Simulation summary

Calculations on ZnFe2S4 (space group No. 31) with r2SCAN, at 0 K, by one route yield a spontaneous polarization Ps of 68.3 μC/cm2.